Computed values

Within r2SCAN, cubic H6IrK2Na in Fm-3m, cubic (-0.8% (110) biaxial strain) is found to have a static dielectric constant κ of 7.7.

rhombohedral aluminium monoxycarbide in R-3m, rhombohedral was studied in PBEsol (remark: doubtful), where its static dielectric constant κ equals 15.1.

When unstrained Bi2SiO5 (orthorhombic, Cmc21) is measured, the static permittivity is 30. Bi2SiO5 in Cmc21 (-0.5% biaxial strain in the (100) plane) was studied in r2SCAN, where its static dielectric constant κ equals 34.8.

Within r2SCAN, monoclinic BiCsO2 in C2/c, monoclinic is found to have a static dielectric constant κ of 11.6.

LiTaSe2 in P-6m2 was studied in PBEsol, where its static dielectric constant κ equals 19.3.

Within PBEsol, Be2CdHgS4 in I-4 is found to have a static dielectric constant κ of 11.2.

Within PBEsol, monoclinic CsHSn in P2_1/m, monoclinic (remark: doubtful) is found to have a static dielectric constant κ of 10.4.

Within r2SCAN, Li5CuO4 in C2/m is found to have a static dielectric constant κ of 8.0.

Within PBEsol, BeCdZn4S2TeSe3 in P1 is found to have a static dielectric constant κ of 10.3.

Within PBEsol, cubic IrRh3Sb4Ti4 in P-43m, cubic (remark: doubtful) is found to have a static dielectric constant κ of 26.7.

cubic AgAsCl6Fr2 in Fm-3m, cubic was studied in r2SCAN, where its static dielectric constant κ equals 15.3.

Within r2SCAN, orthorhombic Al3C2GaO2 in Fmm2, orthorhombic (uniaxial [010] strain of -1.6%) is found to have a static dielectric constant κ of 11.7.

Ga4Te5S in Cm was studied in r2SCAN, where its static dielectric constant κ equals 9.3.

Within r2SCAN, monoclinic CsH2KS2 in Pm, monoclinic is found to have a static dielectric constant κ of 8.4.

Ga5N3O3 in Pmm2 was studied in r2SCAN+D3(BJ), where its static dielectric constant κ equals 9.0.

rhombohedral GaIn3N7Sc3 in R3m, rhombohedral was studied in PBEsol, where its static dielectric constant κ equals 52.5.

Within r2SCAN, tetragonal BaN2Si in I-42d, tetragonal (+1.6% (110) biaxial strain) is found to have a static dielectric constant κ of 27.5.

orthorhombic BrFOSn2 in Cmme, orthorhombic (+1.8% shear, axes [010] and [001]) was studied in r2SCAN+D3(BJ)-ATM, where its static dielectric constant κ equals 47.7.

hexagonal Al5C3N in P6_3mc, hexagonal (-3% (10-10) biaxial strain) was studied in r2SCAN, where its static dielectric constant κ equals 13.7.

orthorhombic AsCaMgSbSr in Cmc2_1, orthorhombic was studied in PBEsol (remark: doubtful), where its static dielectric constant κ equals 16.5.

Within r2SCAN+D4, cubic Ba4PoTe3 in Pm-3m, cubic is found to have a static dielectric constant κ of 11.5.

monoclinic Mg5Se6Zn in Cm, monoclinic was studied in PBEsol, where its static dielectric constant κ equals 7.8.

Within PBEsol, trigonal LiNaS2Zn in P3m1, trigonal is found to have a static dielectric constant κ of 9.5.

Within r2SCAN, SrCa2Se3 in Immm is found to have a static dielectric constant κ of 11.3.